monoclinic CuTi2O5 (C2/m)
functional: DFT-r2SCAN
ρ: 4.42 g/cm^3
E_hull (compound itself excluded from the hull): 167 meV per atom

monoclinic ordered K0.5Na0.5VO3 (C2/c)
functional: r2SCAN+U
E_form: -2.4 eV per atom

trigonal Tl2Cd3Se4 (P-3m1)
functional: r2SCAN+rVV10
magnetic moment per atom: 0.0 μB per atom

trigonal CaGe2Cl4 (P-3m1)
functional: DFT-r2SCAN
volume per atom: 29 Å³ per atom

cubic Li2Co3F8 (P4332)
functional: r2SCAN+U
remark: the magnetic order is undecided
largest atomic magnetic moment: 2.63 μ_B
saturation magnetic polarisation Js: 0.70 T

tetragonal HgF2 (I4/mcm)
functional: DFT-PBE
ρ: 8.86 g/cm^3
E_hull (compound itself excluded from the hull): 177 meV per atom
cohesive energy: 2.06 eV per atom
experimental value: HgF2 (Fm-3m): cohesive energy 2.25 eV per atom (heats of formation)

hexagonal GdPtCu3Zn (P-6m2)
functional: DFT-r2SCAN
magnetic moment per atom: 0.0 μB per atom

rhombohedral Ti2CN (R-3m)
functional: DFT-r2SCAN
volume per atom: 10 Å³ per atom

tetragonal CdIn2Se4 (I-42m)
functional: HSE06+D3
magnetic moment per atom: 0.0 μB per atom

Li3PS4 (R3c)
functional: DFT-r2SCAN
modulus of rigidity (G): 13 GPa
Young's modulus E: 34 GPa
experimental value: Li3PS4 (amorphous): Young's modulus 17 GPa (75Li2S-25P2S5 glass, approximate, compression stress-strain curve)

CuSO4·H2O (C2/c)
functional: r2SCAN+rVV10
calculated minimum vertical gap between the valence and conduction bands: 1.13 eV

tetragonal ZrSCl (I-4m2)
functional: DFT-r2SCAN
volume per atom: 24 Å³ per atom